Calculated properties

According to TASK, a C dangling bond (backed by three Si, a C adatom over a second-layer C) near the interface of SiO2 on the polar faces of 4H-SiC (0.4 Å into the amorphous SiO2 from interface 1, the Si face (0001) of 4H-SiC against SiO2) (remark: one site in one model; the same calculation in HSE06 missed its lab check) has a transition level above valence band of 4H-SiC (+1/0) of 2.08 eV and a transition level above valence band of 4H-SiC (0/-1) of 2.90 eV.